Simulation summary

Crystal & Space group & System & Functional & Remark & Result \\
\hline
reaction AlH2(iPr-amd)* → AlH2* + iPr-amd* on Al/Cu-terminated θ-CuAl2(101) & - & iPr-amd: N,N'-diisopropylacetamidinate & rev-vdW-DF2 & this method puts whole depositions too far uphill & Δ$_{r}$E for separately adsorbed species 0.20 eV \\
tetragonal TiAlN$_{2}$ & I4$_{1}$/amd, no. 141 & Ar interstitial migration, at the energy minimum Ar displaces one N atom and sits on its lattice site & r²SCAN+rVV10 on rescaled r²SCAN geometries & not checked against measurements; the small cell strains the interstitial, raising its energy; the small cell strains the saddle, raising its energy & 3D migration energy barrier E$_{m}$ without zero-point correction 2.55 eV; ZPE-corrected 3D migration barrier (ZPE from r2SCAN) 2.54 eV \\
HfF4(100) with one added HfF4 unit & - & reaction HfH3* + F* + H2(g) → HfH4* + HF(g) at the added Hf atom (originally bonded to 6 F), 1.52 nm² cell & HSE06-D3(BJ)//r²SCAN+rVV10 & not checked against measurements & ΔE$_{uptake}$ of the ligand 1.02 eV \\
CuSbP$_{2}$S$_{6}$ monolayer with the CuInP$_{2}$S$_{6}$ prototype structure & - & uniform polarization reversal at fixed lattice, starting with the dipole pointing up, s is the path length over all atoms & r²SCAN+rVV10 & not checked against measurements & electrostatic potential jump across the slab at s = 0.32 Å, top minus bottom vacuum 0.23 V; electrostatic potential jump across the slab at s = 0.69 Å, top minus bottom vacuum 0.20 V; electrostatic potential jump across the slab at s = 1.06 Å, top minus bottom vacuum 0.13 V; electrostatic potential jump across the slab at s = 1.45 Å, top minus bottom vacuum 0.06 V; electrostatic potential jump across the slab at s = 1.71 Å, top minus bottom vacuum 0.06 V; electrostatic potential jump across the slab at s = 2.08 Å, top minus bottom vacuum 0.00 V \\
amorphous InGaZnO_x (In/Ga/Zn molar ratio 1/3/2) & - & O atom (bonded to 1 In, 1 Ga and 1 Zn; 3.74 Å from the defect) at interstitial H (charge -1; as H on metal; nearest metals Ga at 1.8 Å, In at 1.9 Å, Ga at 3.1 Å, Ga at 3.3 Å and Ga at 3.3 Å) & HSE06 on r²SCAN geometries & such values missed their lab check; a learned potential made the glass; usually not the lowest form at this charge; includes a lasting rearrangement of the glass & ¹⁷O quadrupole coupling constant (C_Q) -5.51 MHz \\
formation of BCl$_{2}$ and GeH$_{3}$Cl from BCl$_{3}$ and GeH$_{3}$ via gas-phase abstraction & - & - & ωB97X-D3(BJ) & - & newly formed Ge–Cl bond distance in product 2 2.15 angstrom; Ge–Cl Mayer bond order in the second product (new bond) 1.01; Hirshfeld atomic charge of Ge in the second reaction product 0.33 e \\
tetragonal Ru$_{2}$Al$_{3}$ & I4/mmm, no. 139 & Os$_{2}$Al$_{3}$ structure, sheared on the (001) plane in the [010] direction, all other stresses zero & r²SCAN & - & small-strain shear modulus 125 GPa \\
the gas-phase protolysis HfI4 + H2O2 → Hf(OOH)I3 + HI & - & - & PW6B95-D3(BJ)//ωB97X-D3(BJ) & the same calculation in ωB97M-V missed its lab check on activation energies & activation enthalpy ΔH‡ at 298 K for the singlet pathway from isolated reactants 2.4 kJ mol⁻¹ \\
orthorhombic (Pca2_1) Hf$_{0.5}$Zr$_{0.5}$O$_{2}$(001) ferroelectric capacitor with Ti-terminated TiN(111) electrodes at zero bias & - & thickness 8 cation planes, ordered alloy, rock-salt TiN strained to the film's in-plane lattice, abrupt single-domain, P relative to the cubic fluorite reference, Ru in place of the metal of the top interface's first electrode plane, P oriented toward the top interface & spin-polarized r²SCAN+rVV10 on geometries relaxed without spin & the same calculation in HSE06 missed its lab check & electron barrier Φ$_{e}$ at the interface with negative bound polarization charge 1.14 eV; Φ$_{n}$ (P pointing toward the interface) 2.68 eV; φ$_{Bp}$ at the interface where P points from the electrode into the film 3.53 eV; hole SBH at the interface on the head side of the polarization vector 1.98 eV \\
α-Al2O3 & R-3c & Cr on Al's site, charge -2, spin 5/2, about C3 symmetry & r²SCAN on HSE06 geometries & - & sum of Al atomic spin populations 0.09 electrons; sum of Cr atomic spin populations 4.33 electrons; sum of O atomic spin populations 0.58 electrons \\
2×1-reconstructed (100) face of silicon with one hydrogen atom chemisorbed on every dimer atom & - & band of the C-O stretch of O bonded to C and Ir (mixed with the C-C stretch of CH bonded to two C; the higher in wavenumber of 2 such; 2 modes per cell) at the reacting site after the step Si-H* + Ir(acac)3 → Si-Ir(acac)2* + Hacac, 1.2 nm² supercell & r²SCAN+rVV10 & the product may have lower forms & intensity-weighted mean harmonic frequency 1566 1/cm; ω$_{harm}$ (D in place of H) 1548 1/cm \\
amorphous In-Ga-Zn oxide (In:Ga:Zn = 2:3:1) & - & O atom (bonded to 3 Ga; 3.87 Å from the defect) at interstitial H (charge -1; as a hydroxyl; nearest metals Ga at 2.3 Å, Zn at 2.5 Å, Zn at 2.8 Å, Ga at 2.9 Å and In at 2.9 Å) & HSE06 on r²SCAN geometries & such values missed their lab check; a learned potential made the glass; it may ionize in a larger cell; metals trap two of the electrons, and in HSE06 such forms are almost never as stable as charge +1 & ¹⁷O quadrupole coupling constant (C_Q) 6.13 MHz \\
splitting of Hf(OH)$_{3}$-OHf(OH)$_{3}$ (model cluster for HfO$_{2}$) at its Hf–O bond by aqueous HF with two etchant molecules taking part & - & pathway via initial coordination of the entering group to the metal, an alternative to the lowest one located, 3 additional explicit waters, preassembled etchant at 1 mol/L & PBE0-D3(BJ)/SMD//B3LYP-D4 & this method missed its lab check; the metal has fewer neighbors than in many solids, so may react far more easily than its film; the metal may hold too few waters; ωB97M-V's barriers on metals are below measured ones; forms with a further bridge, which can be much lower, were left out & Gibbs energy of activation at 25 °C taken as the largest increase from the reactants or any preceding minimum 53.7 kJ mol⁻¹ \\
Cl-terminated Ge(111) (one Cl per surface Ge atom) & - & etch step F(g) → F (on the site's own Ge), with none of the surface's bonds parted (the first reaction of F• near the Ge-Ge back bond of (*Ge)3GeCl), 1.25 nm² supercell & r²SCAN+rVV10 & a state is metallic, and so sensitive to the k-mesh; the etchant has already bound at the start; the saddle may be that of another motion & zero-point correction to the activation barrier (from the start of the path) -0.02 eV; ΔZPE (separated reactants → TS) 0.03 eV \\
hexagonal Co & P6$_{3}$/mmc, no. 194 & constant hydrostatic P = 4 GPa, tension ∥ [0001], other σ$_{ij}$ relaxed, σ and ε referenced to the state under P alone & r²SCAN & not checked against measurements; this functional wrongly puts hcp cobalt above fcc, which may make its peak early; in PBEsol an instability sets in before the peak & ideal tensile strength (ITS, first local maximum in true stress) 42.4 GPa; ε$_{eng}$ at peak tensile stress 32.5 % \\
the reaction HCHO* → CH2* + O* on Al-terminated Ni2Al3(10-11) & - & - & rev-vdW-DF2 & not checked against measurements & Δ$_{r}$E for separately adsorbed species -1.68 eV \\
gas-phase ligand-exchange reaction TaHF$_{4}$ + AlH$_{3}$ → TaH$_{2}$F$_{3}$ + AlH$_{2}$F & - & - & CCSD(T)//ωB97X-D3(BJ) & not checked against measurements & enthalpy of reaction at 298 K -3.3 kJ mol⁻¹ \\
clean (101)-oriented anatase-type TiO$_{2}$ surface & - & Cl atom (in Cl3Si; bonded to Si, and to Ti of the surface; one of 2 alike) of reacted SiCl4 (split into Cl3Si (on O and Ti) and Cl (on Ti)), coverage = 0.86/nm2 & HSE06 ΔSCF on r²SCAN+rVV10 geometries & not checked against measurements; other products may be lower & chemical shift ΔE$_{b}$ of the chlorine 2p3/2 binding energy relative to chlorine bonded to silicon in SiCl$_{4}$ vapour -1.05 eV \\
ordered Hf$_{0.5}$Zr$_{0.5}$O$_{2}$ & Pc, no. 7 & Co dopant on a Hf site (Co$_{\mathrm{Hf}}$), polar orthorhombic phase, Hf and Zr in alternate (001) planes, charge -2, spin 3/2, about C1 symmetry, nucleus: O with 1 Zr at 2.05 Å, 1 Hf at 2.07 Å and 1 Co at 2.08 Å, 2.08 Å from the atom with the most spin & r²SCAN on HSE06 geometries & - & ¹⁷O C$_{Q}$ 1.70 MHz; integrated spin magnetization in the atom's Voronoi volume 0.042 electrons \\
3C-SiC & F-43m & B on C's site next to B on Si's site, 3C polytype, charge -1, spin 1/2, about C3v symmetry, nucleus: C with 4 Si at 1.88 to 1.90 Å, 6.09 Å from the atom with the most spin, mean of 3 alike & HSE & - & ¹³C Fermi contact term a 6.08 MHz; b(¹³C) (where A∥ = a + 2b) 1.21 MHz; integrated spin magnetization in the atom's Voronoi volume 0.011 electrons; s-orbital spin population in the atom's PAW sphere 0.001 electrons; spin-up minus spin-down p occupation in the atom's PAW sphere 0.006 electrons \\
solution-phase equilibrium H$_{3}$SiO$_{4}$⁻ + [Bi(H$_{3}$SiO$_{4}$)(H$_{2}$O)$_{7}$]²⁺ ⇌ [Bi(H$_{3}$SiO$_{4}$)$_{2}$(H$_{2}$O)$_{3}$]⁺ + 4 H$_{2}$O (solvent: water) & - & ligand, in any protonation state: silicate & r²SCAN-D4/SMD//B3LYP-D4 with no outer waters & the same calculation in ωB97M-V/SMD missed its lab check; the method's mean absolute error on like measurements is 10.1 log units & log K for binding at 25 °C 17.2 \\
porous organosilica glass (SiCOH) with Me/Si = 2/3 (simulation cell: Si$_{27}$C$_{18}$O$_{45}$H$_{54}$) & - & reaction Si-CH3 + HBr → Si-Br + CH4 of one molecule with one Si-CH3 bond, one typical bond, r = 1.84 Å, θ(Si–C–X) = 110°/110°/112°, nearest neighbors of attacked Si: 3 O and 1 C, of leaving C: 3 H and 1 Si & r²SCAN+rVV10 & not checked against measurements; the glass is a bond-switching model & pre-reaction complex (PRC) formation energy from the free gas molecule and the empty glass host -0.33 eV \\
monoclinic HfO$_{2}$ & P2$_{1}$/c, no. 14 & Ba-vacancy pair (Ba$_{\mathrm{Hf}}$–V$_{\mathrm{O}}$), charge -3, spin 1/2, on the O site with 3 Hf at a mean 2.08 Å, about C1 symmetry, nucleus: Hf with 6 O at 2.02 to 2.32 Å, 3.25 Å from the atom with the most spin & DD-PBE0 on HSE06 geometries & hardly checked against measurements for such a metal; the orbital term is left out, and may be large; the isotropic part lacks core polarization & Hf-177 isotropic HFCC 13.9 MHz; dipolar ¹⁷⁷Hf hyperfine coupling constant T (A∥ = a$_{iso}$ + 2T) 4.32 MHz \\
hexagonal Ti$_{2}$AlC & P6$_{3}$/mmc, no. 194 & He interstitial migration, highest TS for 2D diffusion in the (001) plane, He coordination: 1 Ti + 2 Al & r²SCAN & - & vibrational quantum of He for the lower of two modes orthogonal to the reaction coordinate (rigid host) 60 meV; vibrational quantum of He for the higher of two modes orthogonal to the reaction coordinate (rigid host) 81 meV \\